Computed values

crystal  space group  method  formation energy [eV per atom]
Sc2SbTe5  #12  r2SCAN+rVV10  -0.9